First-principles data

Nb8N9 (I-4m2, no. 119)
functional: r²SCAN
formation energy: -1.26 eV/atom

(130)-oriented Ba4Nb3F23 surface (Cc, no. 9)
functional: r²SCAN
remark: perhaps lowered by a distortion
surface energy: 0.47 J/m2

(0001)-oriented Ta3C2As2 surface (R-3m, no. 166)
functional: r²SCAN
surface energy: 0.42 J/m2

NdRu2Ge2 (I4/mmm, no. 139)
functional: r²SCAN
density: 8.93 g/cm³
energy above competing phases: -119 meV/atom
states at Fermi level: 0.41 per eV per atom